Calculated properties

crystal  case  theory  remark  electric quadrupole coupling constant C_Q of the O-17 nucleus [MHz]  quadrupole asymmetry parameter η
amorphous InGaZnO4 of low density (5.53 g/cm³)  O atom (bonded to 1 In, 1 Ga and 1 Zn; 3.40 Å from the defect) at interstitial H (charge +1; as a hydroxyl; nearest metals Zn at 2.5 Å, In at 2.6 Å, Zn at 2.6 Å, Ga at 2.7 Å and Zn at 2.9 Å)  DFT (r2SCAN)  such values missed their lab check; a learned potential made the glass; the structure isn't a minimum in HSE06; includes a lasting rearrangement of the glass  5.61  0.40